r2SCAN run on BiP3O9 in No. 14 finished: C44 = 28.4 GPa, C55 = 16.2 GPa, C66 = 10.2 GPa, C15 = -4.2 GPa, C25 = -5.8 GPa, C35 = -8.1 GPa